{"compound": "octafluorocyclobutane adsorbed on amorphous InGaZnO4 with 6.9 OH per nm²", "system": "coverage 0.86 per nm², intact", "method": "r2SCAN+rVV10", "remark": "not checked against measurements; one small patch, and a learned potential made the glass; the surface is metastable, as it has a lower form", "electronic adsorption energy ΔE_ads, exothermic negative [eV]": -0.58}
{"compound": "Si", "system": "C_i–Sn_Si, charge +1, spin 1/2, about Cs symmetry, nucleus: Si with 1 C at 1.83 Å, 3 Si at 2.33 to 2.65 Å and 1 Sn at 2.70 Å, 1.83 Å from the atom with the most spin", "method": "DD-PBE0 on HSE06 geometries", "remark": "sensitive to the k-mesh; rough, as it's sensitive to the k-mesh; the isotropic part lacks core polarization", "isotropic HFCC of ²⁹Si [MHz]": 29.6, "²⁹Si anisotropic hyperfine parameter b (with A∥ = a + 2b) [MHz]": -0.42}
{"compound": "PtF3_ad → PtF2_ad + F_ad on PtSi (011) (Si-terminated, axes b < a < c)", "method": "harmonic transition-state theory on optB88-vdW//rev-vdW-DF2", "remark": "the same calculation in rev-vdW-DF2 missed its lab check on barriers", "lg(k_fwd/s⁻¹) at 200 °C": 12.8, "lg(k_fwd/s⁻¹) at 300 °C": 12.8, "lg(k_fwd/s⁻¹) at 400 °C": 12.8, "log10 of the reverse reaction rate per site in s⁻¹ at unit coverages and 300 °C": 2.3}
{"compound": "gaseous CH2=NH⁺", "system": "doublet, cation of: methanimine", "method": "ωB97X-D3(BJ)", "zero-point vibrational energy (ZPVE) [eV]": 0.991, "harmonic wavenumber of the lowest-frequency vibration [1/cm]": 582, "largest harmonic wavenumber [1/cm]": 3533}